{"formula": "Al3InP4", "sg": "P-43m", "case": "point defect Cl_P, alloy with ordered site occupancies", "xc": "DD-RSH-CAM", "Cl–Al nearest-neighbour bond length for charge +2 [Å]": 2.61, "chlorine displacement from the lattice site in the +2 charge state [Å]": 0.04, "Cl–Al nearest-neighbour bond length for charge 0 [Å]": 2.31, "chlorine displacement from the lattice site in the 0 charge state [Å]": 1.04}
{"formula": "Al3InAs4", "sg": "P-43m", "case": "point defect Cl_As, alloy with ordered site occupancies", "xc": "HSE", "Cl–Al nearest-neighbour bond length for charge +2 [Å]": 2.56, "chlorine displacement from the lattice site in the +2 charge state [Å]": 0.16, "Cl–Al nearest-neighbour bond length for charge 0 [Å]": 2.34, "chlorine displacement from the lattice site in the 0 charge state [Å]": 1.08}